Al$_{2}$Ga$_{2}$NP$_{3}$ in P3m1 | PBEsol+D3 (remark: doubtful: it includes the strain energy of another functional's geometry) | formation energy: -0.4 eV/atom
hexagonal C40 Si$_{2}$Ti | DFT-r2SCAN | density of states within about 0.4 eV of the Fermi level: 0.382 states/eV per atom
MgPd$_{2}$Zr(110) surface in P4/mmm, t$_{film}$ = 6.8 Å | HSEsol | density of states within about 0.2 eV of the Fermi level: 0.393 states/eV per atom
AgAs$_{8}$Au$_{3}$In$_{4}$ in P$\bar{1}$ | DFT-PBEsol | volume: 22 Å³/atom
Ti2GaN in P63/mmc, Pb substituting for Ti, 25% Pb | DFT-r2SCAN | lattice constant a: 3.120 Å | lattice constant c: 14.81 Å | mean distance from the doped site to its 3 nearest neighbours: 3.072 Å | change in volume per atom: 21.09 %
Pd2AuBi in Fm-3m, Sb substituting for Bi, 1 in 8 | PET-MAD-S 1.6 (machine-learned potential) | substitution energy: -0.5 eV
Co$_{4}$MnNi$_{4}$(100) surface in I4/mmm, t$_{film}$ = 14.8 Å | DFT-PBEsol | calculated band gap: 0.0 eV
Au$_{2}$NiSc$_{3}$(10$\bar{1}$0) surface in P$\bar{3}$m1, t$_{film}$ = 12.1 Å | DFT-r2SCAN | mean distance to the nearest neighbour: 2.713 Å | distance between the film's outermost nuclei: 10.77 Å | shortest distance between two atoms: 2.488 Å